| Compound | Case | Theory | Remark | Log10 of the rate constant of the reaction from the adsorbed state in s⁻¹ (250 °C) |
|---|---|---|---|---|
| β-Si3N4(0001) with 6.0 OH and 6.0 NH per nm² | reaction O-H* + HfCp(NMe2)3 → O-Hf(NMe2)3* + CpH (HfCp(NMe2)3 = (cyclopentadienyl)tris(dimethylamido)hafnium), 1.50 nm² cell, gas at 10 Pa | transition-state theory on rev-vdW-DF2//r²SCAN+rVV10 | this method missed its lab check on sticking probabilities; an approximate top, which may be no true saddle; the slab has a lower form; with estimated vibrations | 1.6 |
| amorphous SiO₂ with 4.1 OH/nm² | reaction [C2H3O2]* + HfCp2Me2 → Me* + [C2H3O2]Hf(C5H5)2Me (HfCp2Me2 = bis(cyclopentadienyl)dimethylhafnium) at a full inhibitor layer of acetic acid (bound by AcOH + OH* → C2H3O2* + H2O; 3.4 per nm²), less one molecule per cell,, 1.45 nm² periodic slab, gas held at 10 Pa | transition-state theory on ωB97M-V//r²SCAN+rVV10 | not checked against measurements; from a constrained structure, not a true saddle; one patch of a glass that a learned potential made; the slab has a lower form; the true top may be higher; with estimated vibrations | -4.8 |
| OH-terminated wz-CoO(0001), 5.7 bridge-bonded OH per nm², a model for cobalt's native oxide | reaction O-H* + Ru(tmm)(CO)3 → O-Ru(CO)3(tmm·H)* (Ru(tmm)(CO)3 = tricarbonyl(trimethylenemethane)ruthenium) at a full inhibitor layer of acetylacetone (enol) (bound by Hacac + OH* → C5H7O2* + H2O; 2.8 per nm²), less one molecule per cell,, 1.40 nm² periodic slab, gas held at 10 Pa | transition-state theory on optB88-vdW//r²SCAN+rVV10 | not checked against measurements; from a constrained structure, not a true saddle; the true top may be higher; this method nearly closes the oxide's gap; with estimated vibrations | -2.7 |
| W (110), bare | reaction [C5H4N]* + Mo(CO)6 → [C5H4N]Mo(CO)5* + CO at a full inhibitor layer of pyridine (bound by pyridine → C5H4N* + ½ H2; 4.7 per nm²), less one molecule per cell,, 1.48 nm² periodic slab, gas held at 10 Pa | transition-state theory on rev-vdW-DF2//r²SCAN+rVV10 | not checked against measurements; from a constrained structure, not a true saddle; other bonds change too; the top may be a constrained point on the way into the layer; with estimated vibrations | -4.8 |